Calculated properties

breakdown of (CH3)2NNH2* into N(CH3)2* and NH2* on an Mo(110) surface carrying a preadsorbed F layer of 10.7 atoms per nm², 1.12 nm² of surface per periodic cell / rev-vdW-DF2 (remark: this method missed its lab check on clean surfaces' barriers; the layer rearranges into a higher form than its reference, and a lower one may exist; the layer has a lower arrangement that the search missed) / forward activation barrier from the adsorbed reactant: 0.57 eV
amorphous In-Ga-Zn oxide (In:Ga:Zn = 5:1:6), O atom (bonded to 2 In and 2 Zn; to 1 In and 3 Zn without the defect; 2.50 Å from the defect) at an O vacancy (charge +2; the missing O was bonded to 1 In and 2 Zn; nearest metals In at 2.2 Å, Zn at 2.7 Å, Zn at 2.8 Å, Zn at 2.8 Å and Zn at 3.0 Å) / LAK on r²SCAN geometries (remark: such values missed their lab check; a learned potential made the glass; includes a lasting rearrangement of the glass) / ¹⁷O quadrupole coupling constant (C_Q): -2.78 MHz
bare (110)-oriented NiAl surface, ordered monolayer of the phosphonic acid C12H27O3P (R-PO(OH)2 → RPO3H* + ½ H2, R = dodecyl), 4.33 molecules/nm², 1 per cell / r²SCAN+rVV10 on rev-vdW-DF2 geometries (remark: this kind of calculation missed its lab check; such changes were mostly too negative) / work-function modification Δϕ due to the coating: -2.03 eV
protonolysis reaction GaH(CH3)2(g) + H2(g) → GaH2(CH3)(g) + CH4(g) / PW6B95-D3(BJ)//ωB97X-D3(BJ) / enthalpy of reaction at 298 K: -26.3 kJ/mol